r2SCAN meta-GGA run on La4PdAu (P4/mcc) finished: formation energy = -0.56 eV/atom